the (11-20) F6KU surface (#148) (t_film = 3.8 Å) was studied in HISS, where its EA equals 3.75 eV.